Crystal & System & Method & Remark & Result \\
\hline
the reaction CO2* → CO* + O* on Mo(110) & - & harmonic transition-state theory on r²SCAN+rVV10//rev-vdW-DF2 & the same calculation in rev-vdW-DF2 missed its lab check on barriers & log10 of the forward rate constant in s⁻¹ (200 °C) 10.6; log10 of the forward rate constant in s⁻¹ (300 °C) 11.2; log10 of the forward rate constant in s⁻¹ (400 °C) 11.5; log10 of the backward rate constant in s⁻¹ (300 °C, per site at unit coverages) -3.8; log10 of the reaction probability per collision from the gas (300 °C) 0.0 \\
the reaction Ru(CH2CHCH2)2(cod)* → Ru(CH2CHCH2)(CH2CCH2)(cod)* + H* on Ru(0001) & cod: 1,5-cyclooctadiene & harmonic transition-state theory on rev-vdW-DF2 & this method missed its lab check on barriers; it probably has a faster way to split & log10 of the forward rate constant in s⁻¹ (200 °C) 11.9; log10 of the forward rate constant in s⁻¹ (300 °C) 12.1; log10 of the forward rate constant in s⁻¹ (400 °C) 12.3; log10 of the reaction probability per collision from the gas (300 °C) 0.0 \\
formation of CH3C(O)CHC(CH2)O* and H* from acac* on the Rh(111) slab & acac: acetylacetonate & harmonic transition-state theory on RPBE//rev-vdW-DF2 & - & log10 of the forward rate constant in s⁻¹ (200 °C) 10.1; log10 of the forward rate constant in s⁻¹ (300 °C) 10.7; log10 of the forward rate constant in s⁻¹ (400 °C) 11.2; log10 of the backward rate constant in s⁻¹ (300 °C, per site at unit coverages) 7.2 \\